CdS (P42/mnm), (110) slab, slab thickness = 12.5 Å; r2SCAN+SOC (remark: doubtful: it includes the strain energy of another functional's geometry); E_surf: 1.16 J/m²
Sc2SbTe (P63/mmc), (11-20) surface, 8.2 Å film; DFT-PBEsol; E_surf: 0.98 J/m²